{"compound": "Cd3(CO3)2", "space_group": "P-1, #2", "method": "r2SCAN meta-GGA", "mean atomic volume [Å3/atom]": 14}
{"compound": "Li3Ag2AuGa4Al2O12", "space_group": "Cmcm, #63", "method": "r2SCAN meta-GGA", "volumetric mass density [g/cm3]": 6.58, "energy above the lowest-energy combination of other phases [meV atom⁻¹]": 22, "E_coh per atom [eV per atom]": 4.81}
{"compound": "Lu2Se3", "space_group": "Fddd, #70", "system": "(010) face", "method": "the study of adsorption in HSE06 (starting from r2SCAN's structures)", "HSE06 adsorption energy of O [eV]": 1.26, "HSE06 adsorption energy of S [eV]": 0.00, "HSE06 adsorption energy of O relative to that of S [eV]": 1.26}
{"compound": "ZrWMoO8", "space_group": "P2_1, #4", "method": "r2SCAN+rVV10", "mean atomic volume [Å3/atom]": 13}
{"compound": "Mg5SeS4", "space_group": "R3m", "method": "HSE06+D3", "magnetic moment per atom [μB/atom]": 0.0}
{"compound": "Ga2Mo3O12", "space_group": "R-3, #148", "method": "r2SCAN meta-GGA", "modulus of rigidity [GPa]": 21, "elastic modulus [GPa]": 48}
{"compound": "Cs9Pd5C5", "space_group": "R-3", "system": "(01-12) surface", "method": "r2SCAN meta-GGA", "remark": "perhaps lowered by a distortion", "surface energy [J m⁻²]": 0.3}
{"compound": "Sr16Bi8AuSc7O48", "space_group": "P-1, #2", "method": "r2SCANh", "mean atomic volume [Å3/atom]": 14}